Computed values

derived from G₀W₀@HSE06 predicts that α-Al2O3 has a widening of HSE06's gap by G0W0 of 1.90 eV.
derived from G₀W₀@HSE06 gives Cs2Th2Se5 [Cmce] a widening of HSE06's gap by G0W0 of 0.53 eV.
derived from G₀W₀@HSE06 predicts that Y3IrO6 [R-3] has a widening of HSE06's gap by G0W0 of 0.81 eV.
derived from G₀W₀@HSE06 gives CaHgZn2S4 [I-42m] a widening of HSE06's gap by G0W0 of 0.53 eV.
derived from G₀W₀@HSE06 predicts that In4SnO7 [Pmn2_1] has a widening of HSE06's gap by G0W0 of 0.92 eV.
derived from G₀W₀@HSE06 predicts that chalcopyrite CuGaTe2 has a widening of HSE06's gap by G0W0 of 0.16 eV.
derived from G₀W₀@HSE06 predicts that Rb2LiNbSe4 [Fddd] has a widening of HSE06's gap by G0W0 of 0.92 eV.
derived from G₀W₀@HSE06 gives Al2GeS [I-42d] a widening of HSE06's gap by G0W0 of 0.35 eV.
derived from G₀W₀@HSE06 predicts that CdBeS2 [Pna2_1] has a widening of HSE06's gap by G0W0 of 0.63 eV.
derived from G₀W₀@HSE06 gives Ge3Se4 [P2_12_12_1] (start: HSE06) a widening of HSE06's gap by G0W0 of 0.26 eV.
derived from G₀W₀@HSE06 gives ordered MgSn0.5Si0.5P2 [I-4] a widening of HSE06's gap by G0W0 of 0.43 eV.
derived from G₀W₀@HSE06 predicts that MgAl2SnN4 [I-42m] has a widening of HSE06's gap by G0W0 of 0.76 eV.
derived from G₀W₀@HSE06 predicts that KTaOCl4 [C2] has a widening of HSE06's gap by G0W0 of 1.57 eV.
derived from G₀W₀@HSE06 gives ordered Cd0.8Zn0.2S [R3m] a widening of HSE06's gap by G0W0 of 0.49 eV.
derived from G₀W₀@HSE06 gives AlSiCN [Pmn21] a widening of HSE06's gap by G0W0 of 0.76 eV.
derived from G₀W₀@HSE06 gives MgBe2Se3 [Fdd2] (start: HSE06) a widening of HSE06's gap by G0W0 of 0.98 eV.
derived from G₀W₀@HSE06 gives KBa2Ga2F11 [I4/mmm] a widening of HSE06's gap by G0W0 of 2.87 eV.
derived from G₀W₀@HSE06 predicts that ordered SrSe0.25S0.75 [C2/m] has a widening of HSE06's gap by G0W0 of 1.12 eV.
derived from G₀W₀@HSE06 gives CuAu-ordered In0.5Ga0.5P a widening of HSE06's gap by G0W0 of 0.23 eV.
derived from G₀W₀@HSE06 gives chalcopyrite LiGaTe2 [I-42d] a widening of HSE06's gap by G0W0 of 0.58 eV.
derived from G₀W₀@HSE06 gives Sc3GaO6 [R-3] a widening of HSE06's gap by G0W0 of 1.32 eV.
derived from G₀W₀@HSE06 predicts that RbCu2Br3 [Cmcm] has a widening of HSE06's gap by G0W0 of 0.34 eV.
derived from G₀W₀@HSE06 gives pyrite-type RuS2 [Pa-3] a widening of HSE06's gap by G0W0 of -0.34 eV.
derived from G₀W₀@HSE06 predicts that PbGa4O7 [Pmn2_1] has a widening of HSE06's gap by G0W0 of 1.29 eV.